Calculated properties

Calculations on In4AuPdLa12 [P-62m] (-2.25% biaxial strain in the (0001) plane) with r2SCAN+SOC yield a density of states within about 0.4 eV of the Fermi energy of 1.187 states/eV per atom.

With MS-B86bl, we obtain for W17O47 [P2/m] a density of states within about 0.4 eV of the Fermi energy of 0.214 states/eV per atom.

Calculations on LuSc3Ru6Ni2 [R3m] with r2SCAN yield a density of states within about 0.4 eV of the Fermi energy of 0.782 states/eV per atom.

Calculations on La3Pd4Ag4 [Immm] (on the lattice of La3Pd4Zn4) with r2SCAN yield a density of states within about 0.4 eV of the Fermi energy of 0.447 states/eV per atom, a Hill shear modulus of 22.45 GPa, an isotropic Young's modulus in the Voigt–Reuss–Hill (VRH) scheme of 63.47 GPa, a νH of 0.413, a longitudinal wave speed cL in a polycrystal of 4.022 km/s and a transverse wave speed cT in a polycrystalline solid of 1.546 km/s.

With BEEF-vdW, we obtain for Ru6Nb2Ta3Ti [P4mm] a density of states within about 0.4 eV of the Fermi energy of 0.889 states/eV per atom.

With PBEsol, we obtain for Ru2Bi3ScO9 [C2/m] (at 10 GPa) a density of states within about 0.4 eV of the Fermi energy of 0.471 states/eV per atom, a near-EF spin polarization of -20.03 % and a max. atomic spin moment ms of 0.484 μB.

Calculations on GaZn3Y3La [R-3m] (R-3m order with 25% unlike pairs) with r2SCAN yield a density of states within about 0.4 eV of the Fermi energy of 0.761 states/eV per atom and a ΔE relative to the R3m ordered structure (50% unlike pairs) of -5.151 meV/atom.

With SOGGA, we obtain for Re2Ba6N6O [R-3] (+1.6% biaxial strain in the (0001) plane, other dimensions held) a density of states within about 0.4 eV of the Fermi energy of 0.550 states/eV per atom and a max. atomic spin moment ms of 0.000 μB.

With PBEsol, we obtain for AuPt6Cr [P4/mmm] (spins alternating (100) planes) a density of states within about 0.4 eV of the Fermi energy of 1.077 states/eV per atom and a max. atomic spin moment ms of 2.305 μB.

With r2SCAN, we obtain for Pd8Se7S [P1] (remark: doubtful: the average over energy may be far from the value at the Fermi level itself, and can even change the other way) a density of states within about 0.4 eV of the Fermi energy of 0.357 states/eV per atom.

Calculations on CuCr5Se8 [F-43m] (+2.4% biaxial strain in the (001) plane) with r2SCAN yield a density of states within about 0.4 eV of the Fermi energy of 0.265 states/eV per atom, a near-EF spin polarization of 81.79 %, a max. atomic spin moment ms of 3.559 μB, a strain energy Es of 3.402 meV/atom and an average in-plane stress (tensile positive) of 1.454 GPa.

Calculations on NbZrW2C4 [P2/m] with HSE06 yield a density of states within about 0.4 eV of the Fermi energy of 0.282 states/eV per atom.